Calculated properties

Task: estimate the Stillinger-Weber (force field) result for Cd2SeTe [R3m] (remark: without LO-TO splitting).
Answer: highest zone-center phonon frequency 242 cm-1

Task: estimate the DFT-PBE result for HfSi4Ti [Amm2] ((001) biaxial strain, ε = +1.5%).
Answer: lattice constant a 3.671 Å, lattice constant b 3.667 Å, lattice constant c 13.96 Å, density 5.984 g/cm³, mean distance to the nearest neighbour 2.567 Å and shortest distance from Si to its first shell of neighbours 2.429 Å

Q: What does DFT (LDA) give for S7SeSn4 [P3m1] ((0001) biaxial strain, ε = +1.2%) (remark: doubtful: it includes the strain energy of another functional's geometry)?
A: The energy relative to the unstrained cell is 8.089 meV/atom.

Task: estimate the DFT-PBE result for B2NP [P-4m2].
Answer: formation energy -0.29 eV/atom

Task: estimate the PBE+U result for CuGd4Sn8 [Pmm2].
Answer: lattice constant a 4.395 Å, lattice constant b 4.444 Å and lattice constant c 17.37 Å

Q: What does DFT-PBEsol give for SrEuMg4Sb4 [P2/m]?
A: The mean distance from the Eu site to its 6 nearest neighbours is 3.295 Å.

Q: What does CHGNet 0.3.0 (machine-learned potential) give for AlInN4Y2 [P3m1] ((0001) biaxial strain, ε = +1%)?
A: The volume is 16.1 Å³/atom.

Q: What does rigid-ion Morse (force field) give for Sr2ZrSnO6 [P4/mmm]?
A: The volume is 13.9 Å³/atom.